{"formula": "BaPbN2C2S2Cl2", "sg": "Pm", "case": "-2.4% uniaxial strain along [010], other dimensions held", "xc": "DFT (PBEsol)", "mean electron effective mass [electron masses]": 0.83}
{"formula": "orthorhombic sodium tetrafluoroborate", "xc": "RPBE", "mean electron effective mass [electron masses]": 0.65}
{"formula": "bayerite H3AlO3", "case": "-3% biaxial strain in the (100) plane, other dimensions held", "xc": "PBE+D3(BJ)", "mean electron effective mass [electron masses]": 0.44}
{"formula": "In2GaAlS6", "sg": "R3", "xc": "DFT (PBE)", "mean electron effective mass [electron masses]": 0.11}
{"formula": "ferroelectric lithium tantalate", "case": "-0.5% uniaxial strain along [11-20]", "xc": "DFT (PBEsol)", "remark": "doubtful", "mean electron effective mass [electron masses]": 0.94}
{"formula": "Ga2AlSbAs2", "sg": "Cm", "xc": "r2SCAN meta-GGA", "mean electron effective mass [electron masses]": 0.07}
{"formula": "PbSrHfSnO6", "sg": "Pmmm", "xc": "r2SCAN meta-GGA", "mean electron effective mass [electron masses]": 0.53}
{"formula": "K4PbI6", "sg": "Pbam", "xc": "DFT (PBE)", "mean electron effective mass [electron masses]": 0.90}
{"formula": "bismuth sulfobromide", "case": "atomically thin sheet, -1.5% biaxial strain in its plane", "xc": "DFT (PBE)", "mean electron effective mass [electron masses]": 0.16}
{"formula": "Al2B2N3P", "sg": "Pmm2", "xc": "PBE+D3(BJ)", "mean electron effective mass [electron masses]": 0.36}
{"formula": "ScCu3Ga2O6", "sg": "C2/m", "xc": "DFT (PBEsol)", "mean electron effective mass [electron masses]": 0.58}
{"formula": "SnGeSi4O12", "sg": "C2", "case": "-2% biaxial strain in the (001) plane", "xc": "DFT (PBE)", "mean electron effective mass [electron masses]": 0.65}
{"formula": "Hf2TiVO8", "sg": "Cm", "xc": "r2SCAN meta-GGA", "remark": "doubtful", "mean electron effective mass [electron masses]": 3.74}
{"formula": "Na2PtO2", "sg": "Immm", "case": "+2.4% biaxial strain in the (001) plane, other dimensions held", "xc": "DFT-LDA", "mean electron effective mass [electron masses]": 0.89}
{"formula": "InGa3Se2S2", "sg": "P3m1", "xc": "DFT-LDA", "mean electron effective mass [electron masses]": 0.12}
{"formula": "SnCSi2O8", "sg": "C2", "xc": "DFT (PBE)", "mean electron effective mass [electron masses]": 0.68}
{"formula": "BaCaTi2O6", "sg": "P4/mmm", "case": "+1.8% shear strain between [110] and [001]", "xc": "DFT (PBE)", "mean electron effective mass [electron masses]": 0.60}
{"formula": "HgMgS2", "sg": "P3m1", "xc": "DFT (PBE)", "mean electron effective mass [electron masses]": 0.12}
{"formula": "CdZnTeSe", "sg": "R3m", "case": "+2.4% shear strain between [1-100] and [0001]", "xc": "DFT (PBEsol)", "mean electron effective mass [electron masses]": 0.07}
{"formula": "Hf4Sn2SiGeO16", "sg": "Pmmm", "case": "+1% uniaxial strain along [010]", "xc": "DFT (PBE)", "mean electron effective mass [electron masses]": 0.34}
{"formula": "Al4As3Sb", "sg": "Cm", "case": "+3% biaxial strain in the (010) plane", "xc": "DFT-LDA", "mean electron effective mass [electron masses]": 0.10}
{"formula": "ruthenium tetroxide", "sg": "C2/c", "xc": "rev-vdW-DF2", "mean electron effective mass [electron masses]": 2.44}
{"formula": "Mg2TiSiO6", "sg": "R3", "case": "+1.6% biaxial strain in the (10-10) plane", "xc": "r2SCAN meta-GGA", "mean electron effective mass [electron masses]": 2.38}
{"formula": "rhombohedral aluminum carbide", "sg": "R-3m", "case": "-1.5% biaxial strain in the (0001) plane", "xc": "r2SCAN meta-GGA", "mean electron effective mass [electron masses]": 0.35}
{"formula": "spinel Y2CdS4", "sg": "Fd-3m", "case": "+1% biaxial strain in the (001) plane", "xc": "r2SCAN meta-GGA", "mean electron effective mass [electron masses]": 0.26}
{"formula": "cubic potassium borohydride", "sg": "F-43m", "case": "-2% uniaxial strain along [110]", "xc": "r2SCAN meta-GGA", "remark": "doubtful", "mean electron effective mass [electron masses]": 0.65}
{"formula": "WMoTe4", "sg": "Pmma", "xc": "DFT-LDA", "remark": "doubtful", "mean electron effective mass [electron masses]": 0.48}
{"formula": "KNaNiF4", "sg": "Fmm2", "case": "at 2.5 GPa", "xc": "r2SCAN meta-GGA", "mean electron effective mass [electron masses]": 5.15}
{"formula": "InMnCl3", "sg": "R3m", "xc": "DFT (PBEsol)", "remark": "not the ground state; doubtful", "mean electron effective mass [electron masses]": 1.31}
{"formula": "LaYLu2O6", "sg": "P4/mmm", "xc": "DFT (PBE)", "mean electron effective mass [electron masses]": 0.69}
{"formula": "GeSiO4", "sg": "C2", "case": "-0.75% biaxial strain in the (001) plane", "xc": "PBE+D3(BJ)", "mean electron effective mass [electron masses]": 0.79}
{"formula": "SrPbSn2O6", "sg": "Amm2", "case": "-1.5% uniaxial strain along [010]", "xc": "DFT (PBE)", "mean electron effective mass [electron masses]": 0.51}